r2SCAN predicts that PtAl2 (Fm-3m) (fluorite-type structure, in biaxial tension in (111), equal strains in the plane, free along its normal) (remark: not checked against measurements; in r2SCAN an instability sets in before the peak) has an ideal biaxial strength (first maximum of the true stress) of 24.5 GPa, an engineering strain at the ideal biaxial strength of 20 % and an ideal biaxial strength normalised to the biaxial modulus (σ_max/M) of 0.119.

PBEsol predicts that SiC (F-43m) (biaxial tension, εxx = εyy, σzz = 0, z ⊥ (111)) (remark: not checked against measurements) has an ideal biaxial strength (first maximum of the true stress) of 46.6 GPa and an engineering strain at the ideal biaxial strength of 20 %.